Computed values

The vacancy–Be complex (VGa–BeGa) in alpha-gallium(III) nitride (charge -1, spin 3/2, about C1 symmetry, nucleus: Ga with 4 N at 1.93 to 1.97 Å, 1.93 Å from the atom with the most spin) was studied in HSE, where its quadrupole coupling eQVzz/h of ⁶⁹Ga equals -10.3 MHz, its field-gradient asymmetry η equals 0.67, its net spin on the atom (in its Voronoi cell) equals -0.002 electrons, its net s spin on the atom (in its PAW sphere) equals -0.006 electrons, its net p spin on the atom (in its PAW sphere) equals -0.011 electrons and its net d spin on the atom (in its PAW sphere) equals 0.011 electrons.